DFT results

Within DFT (PBE), SrSnN$_2$ (#129) is found to have a volume of 17.1 Å³ per atom.